Computed values

Compound & Symmetry & Case & Theory & Remark & Result \\
\hline
SrNiCuP2 & I-4m2 & - & r2SCAN & - & net magnetic moment 0.0 μB per atom \\
KTaSb2O6 & Pc & (011) surface & r2SCAN & may be polar & surface energy 0.5 J/m² \\
Ta₂Ru₄CdSn & P4/mmm, #123 & - & r²SCAN+rVV10 & - & shear modulus 123 GPa; Young's modulus 317 GPa \\
Sr₂GeI₂ (112) surface & P2₁/m, #11 & - & r²SCAN+rVV10 & - & surface energy 0.4 J/m² \\
AgCuSb₂Se₄ & P2₁/c, #14 & - & r²SCAN with the gap of HSE06, with independent particles & - & highest principal refractive index at 1550 nm 3.84 \\
CdGe₆Te₇ & R3, #146 & - & r²SCAN+rVV10 & - & volume 27 Å³ per atom \\
Cs4BiSb3 & P-1 & (10-1) surface & r2SCAN & perhaps lowered by a distortion & surface energy 0.2 J/m² \\
HgGa₂Se₂ & R-3m, #166 & - & r²SCAN+rVV10 & - & formation energy -0.5 eV per atom \\
ordered Ge₀.₇₅Si₀.₂₅O₂ (0001) surface & P3₂, #145 & - & r2SCAN & - & surface energy 1.2 J/m² \\
Rb₂Zn₂As₂Br (112) surface & I4/mmm, #139 & - & r2SCAN & - & surface energy 0.3 J/m² \\
sulvanite-type copper tantalum telluride & - & - & HSE06 & - & computed band gap 1.7 eV \\
PaAu₂Sn & I4/mmm, #139 & - & r²SCAN, with independent particles & - & film's extinction coefficient k at 193 nm 2.05; film's refractive index n at 193 nm 1.62; thickness for an optical density of 3 at 193 nm 53 nm \\